Computed values

According to HSE06 hybrid DFT, Be3 Se4 Zn1 [P-43m, No. 215] (at 7.5 gigapascals) has a V/N of 17.0 Å³ per atom.
According to PET-OMAD-S (machine-learned potential), CdHgS2 [P3m1] has a V/N of 25.0 Å³ per atom.